Calculated properties

Rh in Fm-3m, cubic, Al impurity on the (111) surface, unreconstructed, with the B step (close-packed, with a triangular microfacet), on the vicinal (332) surface with terraces 12.3 Å wide, one Al per 8.0 Å of step, with Al in place of a step-edge Rh atom
functional: DFT-PBEsol
remark: converged only to about 0.04 eV
work function change relative to the clean surface: 0.02 eV